Within DFT-PBEsol, a Sn-on-As substitution (Sn_As) in Th3P4-type Pa₃As₄ (1/16 substitution) is found to have a density of states within about 0.4 eV of the Fermi level of 1.625 states/eV per atom.